DFT results

PBEsol on HSE06 geometries predicts that a pair made of fluorine replacing oxygen and an aluminum-site vacancy in α-Al₂O₃ (charge -1, spin 1/2, about C1 symmetry, nucleus: Al with 6 O at 1.75 to 2.08 Å, 1.94 Å from the atom with the most spin) has a ²⁷Al quadrupolar coupling constant of -5.24 MHz and a Voronoi atomic spin population ρ of -0.004 electrons.